Simulation summary

According to HSE06, LaSeCl [Pnma] has a volume of 25 Å^3/atom.
At the HSE06 level, Sr2Ca2Mg2P2BiSb [Cm, monoclinic] shows a volume of 29 Å^3/atom.